DFT results

## a-Ga2O3, Ga atom (bonded to 5 O; 3.29 Å from the defect) at an O vacancy (charge 0; the missing O was bonded to 3 Ga; nearest metals Ga at 1.4 Å, Ga at 1.8 Å, Ga at 2.2 Å, Ga at 2.8 Å and Ga at 3.0 Å)
r²SCAN results
remark: not checked against measurements; a learned potential made the glass; with the core hole its sign may differ
initial-state Ga 1s binding energy relative to the average for gallium in the defect-free film: 0.05 eV
initial-state Ga 1s core-level binding energy shift relative to the same atom in the defect-free structure: 0.09 eV